| formula | space group | system | theory | remark | ⁶⁹Ga isotropic hyperfine coupling [MHz] | axial hyperfine coupling constant b of ⁶⁹Ga (with A∥ = a + 2b) [MHz] |
|---|---|---|---|---|---|---|
| wurtzite GaN | - | fluorine-manganese pair (Fᵢ–Mn_Ga), charge +1, spin 1, about Cs symmetry, nucleus: Ga with 4 N at 1.93 to 2.02 Å, 3.23 Å from the atom with the most spin | r²SCAN on HSE06 geometries | may be spin-contaminated; the isotropic part lacks core polarization; in a test radical the isotropic part was over 25% off the all-electron value | 31.8 | 2.42 |
| zinc-blende GaAs | F4̄3m | selenium-nitrogen pair (SeAs–NAs), charge 0, spin 1/2, about Cs symmetry, nucleus: Ga with 1 N at 2.06 Å and 3 As at 2.50 to 2.52 Å, 3.36 Å from the atom with the most spin, mean of 2 alike | r²SCAN on HSE06 geometries | this charge is never the stable one; the cell is far too small for this state; the isotropic part lacks core polarization; in a test radical the isotropic part was over 25% off the all-electron value | 467 | 3.19 |